{"formula": "Ba18NiHf8O36", "sg": "I4/mmm", "xc": "r²SCAN", "mass density [g/cc]": 7.27, "energy relative to competing phases [meV per atom]": 13, "E_coh per atom [eV/atom]": 6.36}
{"formula": "ZnCu₁₆Gd₇O₃₂", "sg": "P2, No. 3", "xc": "r²SCAN", "mass density [g/cc]": 7.30, "energy relative to competing phases [meV per atom]": 17, "E_coh per atom [eV/atom]": 5.00, "electronic density of states at the Fermi level N(EF) [per eV per atom]": 0.16}